Computed values

Calculations on WMo2CrC4 (Pmm2) (Pmm2 order with 22% unlike pairs) with LDA yield a density of states within about 0.4 eV of the Fermi level of 0.268 states/eV per atom. Calculations on YAg7O12 (Im-3) with HSE06 yield a density of states within about 0.4 eV of the Fermi level of 0.212 states/eV per atom. Calculations on TaPtTe5 (Cmcm) with r²SCAN+D3(BJ) yield a density of states within about 0.4 eV of the Fermi level of 0.266 states/eV per atom. With PBEsol, we obtain for TiRhP (Pnma) a density of states within about 0.4 eV of the Fermi level of 0.390 states/eV per atom, a shear modulus (Hill average) of 114.9 GPa, a Young's modulus (Hill average) of 295.3 GPa, a Poisson's ratio (Hill average) of 0.284, a longitudinal speed of sound in a polycrystal of 7.137 km/s and a transverse speed of sound in a polycrystal of 3.917 km/s. Calculations on TaV3Ir2Co4 (Pmn21) with r²SCAN yield a density of states within about 0.4 eV of the Fermi level of 0.898 states/eV per atom. Calculations on MnFe2PdNi2 (Pmmm) (at 1.5 GPa) with r²SCAN yield a density of states within about 0.4 eV of the Fermi level of 0.611 states/eV per atom and a largest spin moment on one atom of 3.529 μB. With N12, we obtain for Sn5S3Se6Te (P3m1) (on the lattice of Pt5S3Se6Te) a density of states within about 0.4 eV of the Fermi level of 0.309 states/eV per atom. Calculations on Ti3V3MoCo (R3) with r²SCAN+rVV10 yield a density of states within about 0.4 eV of the Fermi level of 1.075 states/eV per atom and an energy relative to the R-3 order of 18.50 meV/atom. Calculations on VMo3S7Se (Cm) (-2% uniaxial strain along [001]) with optB88-vdW yield a density of states within about 0.4 eV of the Fermi level of 0.320 states/eV per atom. Calculations on CoPd6Al (P4/mmm) with PBEsol (remark: not the ground state; doubtful) yield a density of states within about 0.4 eV of the Fermi level of 1.106 states/eV per atom. With OFR2, we obtain for ZrB12 (Fm-3m) a density of states within about 0.4 eV of the Fermi level of 0.101 states/eV per atom. With rMS-RPBEl, we obtain for Rb2CoF4 (I4/mmm) (no spin) a density of states within about 0.4 eV of the Fermi level of 0.301 states/eV per atom.